{"compound": "NbW3", "space_group": "Fm-3m, #225", "method": "PET-OMAD-S (machine-learned potential)", "longitudinal speed of sound in a polycrystal [km/s]": 4.835, "transverse speed of sound in a polycrystal [km/s]": 2.432, "elastic Debye temperature [K]": 321.6}
{"compound": "Ni7Ag", "space_group": "Fm-3m, #225", "method": "EAM (force field)", "longitudinal speed of sound in a polycrystal [km/s]": 5.014, "transverse speed of sound in a polycrystal [km/s]": 2.650, "elastic Debye temperature [K]": 387.1}
{"compound": "Hf3ZrO8", "space_group": "P1, #1", "method": "GGA-PBEsol", "longitudinal speed of sound in a polycrystal [km/s]": 6.233, "transverse speed of sound in a polycrystal [km/s]": 3.436, "elastic Debye temperature [K]": 511.4}
{"compound": "YRuO3", "space_group": "Pnma", "method": "GGA-PBEsol", "longitudinal speed of sound in a polycrystal [km/s]": 6.497, "transverse speed of sound in a polycrystal [km/s]": 3.098, "elastic Debye temperature [K]": 464.2}
{"compound": "Al3GaO4", "space_group": "C2, #5", "method": "GGA-PBEsol", "longitudinal speed of sound in a polycrystal [km/s]": 7.062, "transverse speed of sound in a polycrystal [km/s]": 3.992, "elastic Debye temperature [K]": 565.0}
{"compound": "CuAg7P4", "space_group": "P-43m, #215", "method": "GGA-PBEsol", "longitudinal speed of sound in a polycrystal [km/s]": 4.353, "transverse speed of sound in a polycrystal [km/s]": 1.958, "elastic Debye temperature [K]": 254.5}
{"compound": "Nb3Ti2Mo", "space_group": "Amm2, #38", "method": "GGA-PBEsol", "longitudinal speed of sound in a polycrystal [km/s]": 5.141, "transverse speed of sound in a polycrystal [km/s]": 1.960, "elastic Debye temperature [K]": 259.1}
{"compound": "Mg2Sc6N", "space_group": "Fm-3m, #225", "method": "GGA-PBEsol", "longitudinal speed of sound in a polycrystal [km/s]": 6.367, "transverse speed of sound in a polycrystal [km/s]": 3.743, "elastic Debye temperature [K]": 450.7}
{"compound": "Pd3Ag2AuO6", "space_group": "P2/m, #10", "method": "GGA-PBEsol", "longitudinal speed of sound in a polycrystal [km/s]": 4.539, "transverse speed of sound in a polycrystal [km/s]": 1.675, "elastic Debye temperature [K]": 238.0}
{"compound": "GaAs2", "space_group": "Pa-3", "method": "GGA-PBEsol", "longitudinal speed of sound in a polycrystal [km/s]": 4.247, "transverse speed of sound in a polycrystal [km/s]": 2.167, "elastic Debye temperature [K]": 266.0}
{"compound": "EuIrCuZn", "space_group": "R3m, #160", "method": "r²SCAN", "longitudinal speed of sound in a polycrystal [km/s]": 3.407, "transverse speed of sound in a polycrystal [km/s]": 1.805, "elastic Debye temperature [K]": 221.6}
{"compound": "SrCaAgBi", "space_group": "F-43m, #216", "method": "GGA-PBEsol", "longitudinal speed of sound in a polycrystal [km/s]": 3.256, "transverse speed of sound in a polycrystal [km/s]": 1.852, "elastic Debye temperature [K]": 199.6}
{"compound": "HfVW2", "space_group": "F-43m, #216", "method": "PET-OMAD-S (machine-learned potential)", "longitudinal speed of sound in a polycrystal [km/s]": 4.135, "transverse speed of sound in a polycrystal [km/s]": 1.793, "elastic Debye temperature [K]": 239.1}
{"compound": "HfCu4Zn", "space_group": "F-43m", "method": "PET-OMat-S (machine-learned potential)", "longitudinal speed of sound in a polycrystal [km/s]": 4.546, "transverse speed of sound in a polycrystal [km/s]": 2.369, "elastic Debye temperature [K]": 329.7}
{"compound": "Zr2RhZn", "space_group": "Fm-3m", "method": "PET-OMAD-S (machine-learned potential)", "longitudinal speed of sound in a polycrystal [km/s]": 4.354, "transverse speed of sound in a polycrystal [km/s]": 1.329, "elastic Debye temperature [K]": 173.3}
{"compound": "Cu4Si", "space_group": "Im-3m, #229", "method": "PET-MAD-S 1.6 (machine-learned potential)", "longitudinal speed of sound in a polycrystal [km/s]": 4.978, "transverse speed of sound in a polycrystal [km/s]": 2.464, "elastic Debye temperature [K]": 335.3}